DFT results

[r²SCAN] Ni9Ti2Y (P4/mmm): Bader partial charge averaged over Y sites = 1.48 e, Bader partial charge averaged over Ti sites = 1.45 e, Bader partial charge averaged over Ni sites = -0.49 e
[r2SCAN+rVV10] Sc2Se6SnTl2 (C2/m): Bader partial charge averaged over Tl sites = 0.60 e, Bader partial charge averaged over Sc sites = 1.81 e, Bader partial charge averaged over Sn sites = 1.40 e, Bader partial charge averaged over Se sites = -1.04 e